## AgMg<sub>3</sub>Sr [P2<sub>1</sub>/m]
r2SCAN results
average atomic basin volume of strontium from Bader analysis: 21.9 Å3
average atomic basin volume of magnesium from Bader analysis: 21.0 Å3
average atomic basin volume of silver from Bader analysis: 45.7 Å3

## Al<sub>20</sub>Cr<sub>2</sub>Yb [Fd-3m]
r2SCAN results
average atomic basin volume of ytterbium from Bader analysis: 15.8 Å3
average atomic basin volume of chromium from Bader analysis: 19.1 Å3
average atomic basin volume of aluminum from Bader analysis: 15.7 Å3

## TiNiIrZn [F-43m]
r2SCAN results
average atomic basin volume of titanium from Bader analysis: 8.9 Å3
average atomic basin volume of nickel from Bader analysis: 12.8 Å3
average atomic basin volume of iridium from Bader analysis: 20.7 Å3
average atomic basin volume of zinc from Bader analysis: 11.0 Å3

## Rb2ZrMo3O12 [C2/c]
r2SCAN results
average atomic basin volume of rubidium from Bader analysis: 27.2 Å3
average atomic basin volume of zirconium from Bader analysis: 10.1 Å3
average atomic basin volume of molybdenum from Bader analysis: 11.0 Å3
average atomic basin volume of oxygen from Bader analysis: 18.2 Å3

## Fe<sub>4</sub>ZnZr [F-43m]
r2SCAN results
average atomic basin volume of zirconium from Bader analysis: 13.8 Å3
average atomic basin volume of iron from Bader analysis: 13.6 Å3
average atomic basin volume of zinc from Bader analysis: 14.4 Å3

## Cs4KLiFe2F12 [R-3m]
r2SCAN+U results
average atomic basin volume of cesium from Bader analysis: 34.3 Å3
average atomic basin volume of potassium from Bader analysis: 17.8 Å3
average atomic basin volume of lithium from Bader analysis: 2.9 Å3
average atomic basin volume of iron from Bader analysis: 7.2 Å3
average atomic basin volume of fluorine from Bader analysis: 15.5 Å3

## lithium chromate(V) [P2<sub>1</sub>2<sub>1</sub>2<sub>1</sub>]
r2SCAN+U results
average atomic basin volume of lithium from Bader analysis: 3.1 Å3
average atomic basin volume of chromium from Bader analysis: 7.5 Å3
average atomic basin volume of oxygen from Bader analysis: 17.1 Å3

## BaScSe<sub>3</sub> [C2/m]
r2SCAN+rVV10 results
average atomic basin volume of barium from Bader analysis: 28.7 Å3
average atomic basin volume of scandium from Bader analysis: 11.2 Å3
average atomic basin volume of selenium from Bader analysis: 35.3 Å3

## Cu<sub>2</sub>Ga<sub>2</sub>Pd [C2/m]
r2SCAN results
average atomic basin volume of palladium from Bader analysis: 17.0 Å3
average atomic basin volume of copper from Bader analysis: 12.1 Å3
average atomic basin volume of gallium from Bader analysis: 13.0 Å3

## Co<sub>3</sub>FeLi<sub>4</sub>O<sub>16</sub>P<sub>4</sub> [Pm]
r2SCAN+U results
average atomic basin volume of lithium from Bader analysis: 3.1 Å3
average atomic basin volume of cobalt from Bader analysis: 9.7 Å3
average atomic basin volume of iron from Bader analysis: 9.9 Å3
average atomic basin volume of phosphorus from Bader analysis: 2.8 Å3
average atomic basin volume of oxygen from Bader analysis: 13.9 Å3

## Fr<sub>2</sub>I<sub>6</sub>MoNa [Fm-3m]
r2SCAN+U+rVV10 results
average atomic basin volume of francium from Bader analysis: 45.6 Å3
average atomic basin volume of sodium from Bader analysis: 9.6 Å3
average atomic basin volume of molybdenum from Bader analysis: 16.8 Å3
average atomic basin volume of iodine from Bader analysis: 49.6 Å3

## Cd<sub>2</sub>IP<sub>3</sub> [C2/c]
r2SCAN results
average atomic basin volume of cadmium from Bader analysis: 20.3 Å3
average atomic basin volume of phosphorus from Bader analysis: 21.7 Å3
average atomic basin volume of iodine from Bader analysis: 39.8 Å3

## Au<sub>2</sub>K<sub>2</sub>PaTe<sub>4</sub> [C2/m]
r2SCAN+rVV10 results
average atomic basin volume of potassium from Bader analysis: 22.0 Å3
average atomic basin volume of gold from Bader analysis: 28.4 Å3
average atomic basin volume of protactinium from Bader analysis: 22.1 Å3
average atomic basin volume of tellurium from Bader analysis: 42.3 Å3

## C<sub>2</sub>CeRh [P4<sub>3</sub>]
r2SCAN results
average atomic basin volume of cerium from Bader analysis: 19.1 Å3
average atomic basin volume of rhodium from Bader analysis: 18.0 Å3
average atomic basin volume of carbon from Bader analysis: 10.8 Å3

## CrO<sub>9</sub>Sr<sub>3</sub>Ta<sub>2</sub> [P-3m1]
r2SCAN+U results
average atomic basin volume of strontium from Bader analysis: 16.0 Å3
average atomic basin volume of chromium from Bader analysis: 7.5 Å3
average atomic basin volume of tantalum from Bader analysis: 9.1 Å3
average atomic basin volume of oxygen from Bader analysis: 12.7 Å3

## CmBO<sub>3</sub> [Pnma]
r2SCAN results
mean Bader volume per curium atom: 16.6 Å3
average atomic basin volume of boron from Bader analysis: 1.4 Å3
average atomic basin volume of oxygen from Bader analysis: 13.3 Å3

## CmP3O9 [C2221]
r2SCAN results
mean Bader volume per curium atom: 16.9 Å3
average atomic basin volume of phosphorus from Bader analysis: 2.9 Å3
average atomic basin volume of oxygen from Bader analysis: 16.1 Å3

## NbZr<sub>5</sub> [P-62m]
r2SCAN results
average atomic basin volume of zirconium from Bader analysis: 21.1 Å3
average atomic basin volume of niobium from Bader analysis: 29.6 Å3

## OsPtSc<sub>2</sub> [Fm-3m]
r2SCAN results
average atomic basin volume of scandium from Bader analysis: 9.6 Å3
average atomic basin volume of osmium from Bader analysis: 24.3 Å3
average atomic basin volume of platinum from Bader analysis: 23.9 Å3

## In2UBr4Cl2 [C2/m]
r2SCAN+U results
average atomic basin volume of indium from Bader analysis: 35.5 Å3
average atomic basin volume of uranium from Bader analysis: 19.7 Å3
average atomic basin volume of bromine from Bader analysis: 39.5 Å3
average atomic basin volume of chlorine from Bader analysis: 33.8 Å3

## BiFMgO<sub>2</sub> [P2<sub>1</sub>/m]
r2SCAN results
average atomic basin volume of bismuth from Bader analysis: 21.2 Å3
average atomic basin volume of magnesium from Bader analysis: 5.0 Å3
average atomic basin volume of oxygen from Bader analysis: 15.2 Å3
average atomic basin volume of fluorine from Bader analysis: 17.1 Å3

## B<sub>2</sub>MoSc [Amm2]
r2SCAN results
average atomic basin volume of scandium from Bader analysis: 9.4 Å3
average atomic basin volume of molybdenum from Bader analysis: 15.9 Å3
average atomic basin volume of boron from Bader analysis: 10.2 Å3

## Ag<sub>2</sub>BS<sub>4</sub>Sr [I-42m]
r2SCAN results
average atomic basin volume of silver from Bader analysis: 19.6 Å3
average atomic basin volume of strontium from Bader analysis: 18.3 Å3
average atomic basin volume of boron from Bader analysis: 3.7 Å3
average atomic basin volume of sulfur from Bader analysis: 23.8 Å3

## BaVTe3 [Cmc21]
r2SCAN+rVV10 results
average atomic basin volume of barium from Bader analysis: 28.9 Å3
average atomic basin volume of vanadium from Bader analysis: 11.6 Å3
average atomic basin volume of tellurium from Bader analysis: 38.0 Å3

## Pt<sub>6</sub>RhSb [P4/mmm]
r2SCAN results
average atomic basin volume of rhodium from Bader analysis: 13.7 Å3
average atomic basin volume of platinum from Bader analysis: 16.3 Å3
average atomic basin volume of antimony from Bader analysis: 14.9 Å3

## CuO<sub>5</sub>OsRa [C2/c]
r2SCAN+U results
average atomic basin volume of radium from Bader analysis: 25.6 Å3
average atomic basin volume of copper from Bader analysis: 13.1 Å3
average atomic basin volume of osmium from Bader analysis: 9.6 Å3
average atomic basin volume of oxygen from Bader analysis: 13.0 Å3

## YCuGa2 [Cmmm]
r2SCAN results
average atomic basin volume of yttrium from Bader analysis: 16.3 Å3
average atomic basin volume of copper from Bader analysis: 16.5 Å3
average atomic basin volume of gallium from Bader analysis: 20.2 Å3

## La6NiRhIr2 [R3]
r2SCAN results
average atomic basin volume of lanthanum from Bader analysis: 28.2 Å3
average atomic basin volume of nickel from Bader analysis: 26.5 Å3
average atomic basin volume of rhodium from Bader analysis: 31.0 Å3
average atomic basin volume of iridium from Bader analysis: 33.9 Å3

## ScTi<sub>2</sub> [Cmcm]
r2SCAN results
average atomic basin volume of scandium from Bader analysis: 14.8 Å3
average atomic basin volume of titanium from Bader analysis: 22.3 Å3

## InLa<sub>2</sub>Sb<sub>4</sub> [P-4m2]
r2SCAN+rVV10 results
average atomic basin volume of lanthanum from Bader analysis: 23.8 Å3
average atomic basin volume of indium from Bader analysis: 26.2 Å3
average atomic basin volume of antimony from Bader analysis: 35.3 Å3

## AuZr<sub>2</sub> [C2/m]
r2SCAN results
average atomic basin volume of zirconium from Bader analysis: 18.7 Å3
average atomic basin volume of gold from Bader analysis: 25.7 Å3

## lanthanum monophosphide [P6<sub>3</sub>/mmc]
r2SCAN+rVV10 results
average atomic basin volume of lanthanum from Bader analysis: 23.1 Å3
average atomic basin volume of phosphorus from Bader analysis: 31.5 Å3